Calculated properties

SiCl adsorbed on W(110), 1.14 nm² surface supercell
functional: RPBE//rev-vdW-DF2
mean formation energy per adsorbate at 0.9 per nm², referenced to SiH4(g), HCl(g) and H2(g): -2.18 eV
mean formation energy per adsorbate at 3.5 per nm², referenced to SiH4(g), HCl(g) and H2(g): -2.20 eV
mean formation energy per adsorbate at 5.3 per nm², referenced to SiH4(g), HCl(g) and H2(g): -2.07 eV
mean formation energy per adsorbate at 7.0 per nm², referenced to SiH4(g), HCl(g) and H2(g): -1.96 eV
mean formation energy per adsorbate at 8.8 per nm², referenced to SiH4(g), HCl(g) and H2(g): -1.69 eV
mean formation energy per adsorbate at 10.5 per nm², referenced to SiH4(g), HCl(g) and H2(g): -1.46 eV